## VPO5 in P4/nmm
HISS results
calculated E_gap: 3.87 eV

## MgBeSn2As4(100) surface in I-4, 5.8 Å film
r²SCAN results
calculated E_gap: 0.71 eV

## SnZnS2 in Cm, two-dimensional (2D) nanosheet, 2 layers
HSE06+D3 results
calculated E_gap: 2.43 eV

## Pb7Ge5O16 in Pm
PBEsol results
remark: doubtful: two programs disagree under PBEsol
calculated E_gap: 0.42 eV

## Li4OCl2 in I4/mmm
CAM-B3LYP results
calculated E_gap: 9.98 eV

## Ta2MoMn in P4/mmm
HSE06 results
calculated E_gap: 0.00 eV

## Ti2NbMo3 in Amm2
HSE06 results
calculated E_gap: 0.00 eV

## BaIrIn2(001) surface in Cmcm, 4.0 Å film
HSE06 results
calculated E_gap: 0.00 eV

## RbCaCO3F in P-6m2, (11-20) surface, 12.8 Å film
HSE06 results
calculated E_gap: 5.39 eV

## Mg2GeSiO6(010) surface in P2_1/c, 10.1 Å film
HSE06 results
calculated E_gap: 4.51 eV

## MoIr3Al2(110) surface in P4/mmm, 10.2 Å film
r²SCAN results
calculated E_gap: 0.00 eV

## Cs2BaCd2O4 in C2/m
r²SCAN results
calculated E_gap: 1.93 eV

## TaW5Mo4(110) surface in P4/mmm, 8.9 Å film
HSE06 results
calculated E_gap: 0.00 eV

## CaPtGeSi2 in I4mm, (100) surface, 8.5 Å film
PBEsol results
calculated E_gap: 0.00 eV

## cubic spinel Zn2GeO4
PBEsol results
calculated E_gap: 1.40 eV
lab value: Zn2GeO4 (R-3): band gap = 4.68 eV

## CsIF6 in R-3
HSE06 results
calculated E_gap: 5.40 eV

## TlFeBr3 in Pnma, (010) surface, 5.7 Å film
HSE06 results
calculated E_gap: 2.43 eV

## In2Al5GaTe4S4 in Cm
LC-ωPBE+SOC results
calculated E_gap: 4.31 eV

## Fe3Pd5(110) surface in P4/mmm, 3.8 Å film
PBEsol+DMFT results
calculated E_gap: 0.00 eV

## NaCdAs in F-43m, (110) surface, 9.2 Å film
HSE06 results
calculated E_gap: 0.82 eV

## Co4Pt5Zn(110) surface in P4/mmm, 5.7 Å film
HSE06 results
calculated E_gap: 0.00 eV

## OsOF3 in Cmcm, two-dimensional (2D) nanosheet, 2 layers
optPBE-vdW results
calculated E_gap: 0.00 eV

## Cs2CeBr6 in P-3m1
DD-r2SCANH results
calculated E_gap: 3.61 eV

## PdPtSb2(10-10) surface in P-3m1, 14.3 Å film
HSE06 results
calculated E_gap: 0.00 eV

## Ti2Ni(100) surface in I4/mmm, 13.4 Å film
r²SCAN results
calculated E_gap: 0.00 eV

## Zr4SnPN2(11-20) surface in P-6m2, 8.3 Å film
HSE06 results
calculated E_gap: 0.00 eV

## BaMoF6, thin film exposing the (11-20) face, about 11 Å thick (on the ordered crystal's own axes), with H for the outermost F
HSE06 results
calculated E_gap: 1.19 eV

## Rb2PdSSe in Cmc2_1
PBEsol results
calculated E_gap: 1.00 eV

## Zr3IrGa5(10-10) surface in P-62m, 23.0 Å film
r²SCAN results
calculated E_gap: 0.00 eV

## double perovskite LiLa2SbO6(010) surface, 8.6 Å film
HSEsol+SOC results
calculated E_gap: 3.95 eV

## Ba4In2O(001) surface in I4_1/amd, 7.6 Å film
HSE06 results
calculated E_gap: 0.00 eV

## Pt4Cu3Al3 in P3m1, (11-20) surface, 6.2 Å film
HSE06 results
calculated E_gap: 0.00 eV